[DFT (r2SCAN)] interstitial H near the interface of amorphous Al2O3 on β-Ga2O3(-201), 1.1 Å into the amorphous Al2O3 from interface 2, bonded to 1 O at charge +1, bonded to 1 Ga at charge -1 (remark: one site in one model; a metastable level in HSE06; the H stays a proton, with its electrons on the stack's own atoms; the same calculation in HSE06 missed its lab check): (0/-1) charge transition level above the VBM of β-Ga₂O₃ = 1.65 eV